First-principles data

formula  system  method  remark  lattice thermal conductivity at 300 K (with only the defect's force-constant change, as if it had no mass) [W/(m K)]
diamond cubic elemental silicon  copper interstitial, +1 charge state, 1 × 10²⁰ defects per cm³, excluding phonon scattering by free carriers  HSE06 (partly with r2SCAN force constants) + T-matrix and Boltzmann transport  the same calculation in r2SCAN missed its lab check on dopants that give free carriers  137